Simulation summary

When a Ga atom (neighbours O at 1.81, 1.89, 2.01 and 2.15 Å; H at 1.67 Å; nearest metal Zn at 3.11 Å; 1.67 Å from the defect) at an O vacancy holding one H (charge -1; as H on metal; the missing O was bonded to 1 In and 2 Ga; nearest metals Ga at 1.7 Å, Ga at 1.8 Å, In at 2.5 Å, Ga at 3.4 Å and Zn at 3.4 Å) in amorphous InGaZnO4 cooled from the melt at 270 K/ps is calculated with DFT-r2SCAN (remark: such values missed their lab check; a learned potential made the glass; metals trap two of the electrons, and in HSE06 such forms are almost never as stable as charge +1; includes a lasting rearrangement of the glass), the quadrupole coupling C_Q of ⁷¹Ga is -22.2 MHz and the field-gradient asymmetry η is 0.19.